Q: What does r²SCAN shifted to the HSE06 gap give for GaAl3As4 [P-43m]?
A: The direct absorption at 589 nm is 0.90 per μm and the efficiency of an ideal solar cell 0.5 μm thick by direct absorption is 16.2 %.

Q: What does r²SCAN shifted to the HSE06 gap give for GaMo4Se4S4 [F-43m, No. 216]?
A: The direct absorption at 589 nm is 5.9 per μm and the efficiency of an ideal solar cell 0.5 μm thick by direct absorption is 21.1 %.

Task: estimate the r²SCAN shifted to the HSE06 gap result for La6Sb4O12Se3 [Fd-3m, No. 227].
Answer: direct absorption at 589 nm 2.7 per μm and efficiency of an ideal solar cell 0.5 μm thick by direct absorption 20.7 %

Q: What does r²SCAN+rVV10 shifted to the HSE06 gap give for Cs2NaCuCl6 [Fm-3m, No. 225]?
A: The direct absorption at 589 nm is 43 per μm and the efficiency of an ideal solar cell 0.5 μm thick by direct absorption is 24.4 %.